compound	space group	case	theory	remark	result
cubic BAs	F4̄3m	tantalum hopping between interstitial positions, path: the lowest for long-range travel, charge 0	DFT-r2SCAN	a rival form or path lies close; not checked against measurements	energy barrier to migration with the cell volume changed hydrostatically by -1.5% 3.266 eV; energy barrier to migration with the cell volume changed hydrostatically by +1.5% 3.057 eV; diffusion barrier with -2% equibiaxial strain applied in the (001) plane (most favourable orientation) 3.279 eV; diffusion barrier with +2% equibiaxial strain applied in the (001) plane (most favourable orientation) 2.860 eV; lowest migration barrier over all orientations with uniaxial stress along [110] giving -1% strain 3.138 eV; lowest migration barrier over all orientations with uniaxial stress along [110] giving +1% strain 3.050 eV
cubic Sc₂O₃	-	gallium hopping between interstitial positions, path: the lowest for long-range travel, charge +3	DFT-r2SCAN	a rival form or path lies close; not checked against measurements	energy barrier to migration with the cell volume changed hydrostatically by -1.5% 1.565 eV; energy barrier to migration with the cell volume changed hydrostatically by +1.5% 1.345 eV; lowest migration barrier over all orientations with uniaxial stress along [110] giving -1% strain 1.418 eV; lowest migration barrier over all orientations with uniaxial stress along [110] giving +1% strain 1.358 eV